Calculated properties

Cd3ZnSe4 (space group P-43m), on the lattice of Cd3ZnS4
functional: PBEsol
hole effective mass mh* harmonically averaged over directions: 0.200 m0

ZnCs2Si (space group Cmcm, no. 63), under biaxial strain of -3% in the (001) plane, other dimensions fixed
functional: PBEsol
hole effective mass mh* harmonically averaged over directions: 0.365 m0
total energy per atom referenced to zero strain: 8.095 meV/atom
mean in-plane stress σ∥ (positive = tensile): -1.310 GPa

cubic BaZrO3 (space group Pm-3m), -1% biaxial strain in the (110) plane
functional: LDA
hole effective mass mh* harmonically averaged over directions: 1.203 m0

Zn2Ga3AlO8 (space group R-3m), +3.6% shear strain between [1-100] and [0001]
functional: LDA
remark: doubtful
hole effective mass mh* harmonically averaged over directions: 1.900 m0